Computed values

- the reaction Ru(CO)5* → Ru(CO)4* + CO* on Al-terminated RuAl(100) precovered with 16.1 H per nm², 1.61 nm² cell: rev-vdW-DF2 transition-state Ru–C bond length for the bond being broken 2.60 Å, rigid-slab imaginary frequency at the first-order saddle point, given as a positive number 103 1/cm, net Bader charge on the adsorbate in the activated complex -1.68 e, ΔE_ZPE‡ for the forward reaction -0.03 eV
- F in-diffusion at Si-terminated ZrSi2(021), axes c < a < b, the most weakly bound atom of an adsorbed layer of 9.8 F atoms/nm² (6 per cell), with the others left on the surface, from its most stable site on the surface to that up to 2.58 Å deep: rev-vdW-DF2 + harmonic transition-state theory (remark: not checked against measurements; a whole plane shifted sideways, so it may depend on the slab's size; the saddle leads to a state with another adatom moved) base-10 logarithm of the rate constant in s⁻¹ at 200 °C -31.3, base-10 logarithm of the rate constant in s⁻¹ at 300 °C -23.6, base-10 logarithm of the rate constant in s⁻¹ at 400 °C -18.3
- nitrogen dangling bond with two Si neighbours and one Ga neighbour plus an added F atom, near the interface of Si3N4 grown on the polar faces of Al0.25Ga0.75N, 1.1 Å into the amorphous Si3N4 from interface 1, the metal face, (0001), of Al0.25Ga0.75N against Si3N4: HISS (remark: one site in one model; a lower structure may be missing; the passivant doesn't stay bonded at the defect; the defect moves or rebonds away from this site; the same calculation in HSE06 missed its lab check) thermodynamic charge-state transition energy (-1/-2) from the valence band top of Al0.25Ga0.75N 2.86 eV
- bare (110) surface of GaSb, etch step *Ga + *SbH2 + HBr(g) → *Ga-Br + SbH3(g) (HBr turning SbH2 into SbH3; once the site has reacted with 2 HBr), 1.58 nm² cell: HSE06-D3(BJ)//r2SCAN+rVV10 (remark: not checked against measurements; a higher saddle may lie on the way; the barrier may be largely the molecule's release from another site; the saddle covers only a later part of the step; the saddle covers only part of the step) reverse barrier from the adsorbed products 0.33 eV
- titanium (Ti) [No. 194], Ta substituting for Ti at the unstable stacking fault for 1/3[-12-10] slip on (10-10): RPBE on r2SCAN geometries (remark: not checked against measurements) E_seg at the site nearest the fault plane, negative for binding -0.169 eV
- cubic Y2O3 [Ia-3], Ca on Y's site next to interstitial H, charge -1, spin 1/2, on the Y site with 6 O at a mean 2.28 Å, about C1 symmetry, nucleus: Y with 6 O at 2.24 to 2.33 Å and 1 H at 2.32 Å, 2.32 Å from the atom with the most spin: HSE06 (remark: this charge is never the stable one) Voronoi spin population of the atom -0.005 electrons, s contribution to the site's PAW-sphere spin magnetisation -0.002 electrons, site-projected net spin of p character (PAW sphere) -0.004 electrons, Nd↑ − Nd↓ in the atom's PAW sphere -0.005 electrons, f-projected spin magnetization within the atom's PAW sphere 0.004 electrons
- wolfram (W) [No. 223], substitutional Ta impurity (Ta_{W}), the lowest of the inequivalent sites: r2SCAN (remark: not checked against measurements) solution energy of Ta relative to bulk Ta -0.30 eV
- ligand substitution in aqueous medium ([Ru(OH)4(H2O)2] + H⁺ + NO3⁻ ⇄ [Ru(NO3)(OH)3(H2O)2] + H2O), ligand, in any protonation state: nitrate: r2SCAN-D4/SMD//B3LYP-D4 with 12 explicit outer waters (remark: not checked against measurements, and ωB97M-V/SMD's mean absolute error on binding constants is 2.5 log units) log10(Keq) at T = 25 °C 0.0
- an O vacancy near the interface of SiO2 on Si(110), 5.0 Å into the amorphous SiO2 from interface 1, total charge 0, reaction: Si-Si + a free H atom → Si• + H-Si, or a bridge of H: r2SCAN (remark: one path at one site in one model; not checked against measurements) ΔE‡ (forward) 0.94 eV, ETS − EFS 2.43 eV, reaction energy -1.49 eV
- gas-phase reaction Ru(cyclo[CHCHCHCHN])(EtCp) + SiH(OSiH3)3 → RuH(cyclo[CHCHCHCHN]) + Si(OSiH3)3(cyclo[C(CH2CH3)CHCHCHCH]), second reactant: a molecular model of a hydride; surface modeled: silica: ωB97M-V//ωB97X-D3(BJ) Eckart tunneling correction factor for the highest transition state at 100 °C 1, Eckart tunneling correction factor for the highest transition state at 200 °C 1, Eckart tunneling correction factor for the highest transition state at 300 °C 1, Eckart tunneling correction factor for the highest transition state at 400 °C 1
- gallium monoarsenide (GaAs), B-As pair (B_{Ga}–As_{Ga}), charge +1, spin 1/2, about Cs symmetry, nucleus: As with 1 As at 2.49 Å and 3 Ga at 2.49 Å, 4.15 Å from the atom with the most spin, mean of 2 alike: HSE06 ⁷⁵As nuclear quadrupole coupling constant 143 MHz, asymmetry parameter η 0.03, Voronoi spin population of the atom 0.081 electrons, s contribution to the site's PAW-sphere spin magnetisation 0.002 electrons, site-projected net spin of p character (PAW sphere) 0.040 electrons
- bare Ta(110), ordered monolayer of the sulfonic acid C6H6O3S (R-SO3H → RSO3* + ½ H2, R = phenyl): r2SCAN+rVV10 on rev-vdW-DF2 geometries (remark: not checked against measurements; a small difference, which magnifies errors; at one density or more, a packing with broken molecules is lower, so the layer may not last) reaction energy ΔEr per molecule inserted into the monolayer (from 4.35 to 5.21 molecules/nm², negative if downhill) -0.3 eV
- Al7BN8 [No. 8], interstitial Ta (Ta_{i}), an ordered alloy: r2SCAN (remark: the guest may have taken a host atom's site) closest tantalum–nitrogen distance, charge state +3 1.95 Å, closest tantalum–nitrogen distance, charge state +2 2.05 Å
- interstitial Cl in amorphous In-Ga-Zn oxide (In:Ga:Zn = 5:1:3), Fermi level at the conduction band minimum, against ½Cl2: r2SCAN (remark: a learned potential made the glass; not checked against measurements) standard deviation of the formation energy over sites, charge state -1 0.54 eV
- ordered Hf0.5Zr0.5O2 [No. 7], vacancy-W pair (V_{O}–W_{Hf}), polar orthorhombic phase, Hf and Zr in alternate (001) planes, charge +2, on the O site with 2 Hf at 2.13 to 2.25 Å and 2 Zr at 2.13 to 2.26 Å, atom: Hf with 6 O at 2.01 to 2.22 Å, 2.4 Å from the defect: r2SCAN (remark: the ground state's spin is unsure) ground-state partial charge on hafnium from Bader analysis 2.61 e, change in Hf Bader charge relative to the perfect crystal -0.05 e
- monoclinic zirconium oxide, Sc-Cl pair (Sc_{Zr}–Cl_{O}), in its lowest form at each charge: r2SCAN (remark: not checked against measurements) relaxation volume for q = +2, EF at the VBM 5.9 Å^3, relaxation volume (charge state +2, electron reservoir at the CBM) 6.2 Å^3, linear strain dependence of the formation energy under in-plane biaxial tension on (001), defect charge +2, Fermi level pinned at the valence band edge -102 meV/%, rate of change of formation energy with axial tensile strain, stress applied along [100] only, charge +2, electron chemical potential at the valence band maximum -9 meV/%